DFT results

Q: What does HSE06 on r²SCAN geometries give for Ti-doped SnO₂ (P42/mnm, 3.12% of Sn sites substituted, 8.6×10²⁰ cm⁻³) (neutral dopants arranged periodically, fixed undoped r2SCAN cell, without spin-orbit interaction) (remark: this method missed its lab check)?
A: The theoretical Δ(EC − EV) on doping for the host-like band edges is 0.073 eV.

Task: estimate the r²SCAN on r²SCAN+rVV10 geometries result for Re-doped 2H-WSe₂ (P63/mmc) with 4.17% of W sites substituted (6.7×10²⁰ cm⁻³) (bulk layered crystal, periodic array of neutral dopants, at the undoped r2SCAN+rVV10 lattice, site symmetry mm2, no spin-orbit coupling) (remark: not checked against measurements; another form is close in energy, and other methods may prefer it; other states lie between the host-like edges).
Answer: theoretical Δ(EC − EV) on doping for the host-like band edges 0.018 eV

Task: estimate the r²SCAN on r²SCAN+rVV10 geometries result for 2H-MoSe₂ (P63/mmc) with 6.25% of the Se atoms replaced by Br (2.0×10²¹ cm⁻³) (non-SOC calculation, bulk layered phase, ordered array of charge-neutral dopants, undoped lattice constants from r2SCAN+rVV10) (remark: the same calculation in HSE06 missed its lab check).
Answer: theoretical Δ(EC − EV) on doping for the host-like band edges -0.110 eV

Task: estimate the TASK on r²SCAN geometries result for 3C-SiC (F-43m) with Al on 6.25% of the Si sites (3.0×10²¹ cm⁻³) (periodic array of neutral dopants, at the undoped r2SCAN lattice, no spin-orbit coupling) (remark: the same calculation in HSE06 missed its lab check).
Answer: theoretical Δ(EC − EV) on doping for the host-like band edges 0.006 eV